First-principles data

* tBuCOOH adsorbed on amorphous SiO2 with 2.1 OSiMe3 and 2.1 OH per nm², coverage 0.69 per nm², intact: ωB97M-V//r2SCAN+rVV10 (remark: not checked against measurements; distant slab atoms move, so it may depend on the cell's size; one small patch, and a learned potential made the glass; the surface is metastable, as it has a lower form; at best metastable, as a reacted form is lower in r2SCAN+rVV10) E_ad (negative values indicate attraction to the surface) -0.82 eV
* ZnInGaO4 (space group R3m), As on Ga's site: DD-RSH-CAM (remark: this charge state isn't settled) closest arsenic–oxygen distance, charge state +2 1.74 Å, As off-site displacement, q = +2 0.00 Å, closest arsenic–oxygen distance, charge state 0 1.98 Å, As off-site displacement, q = 0 0.03 Å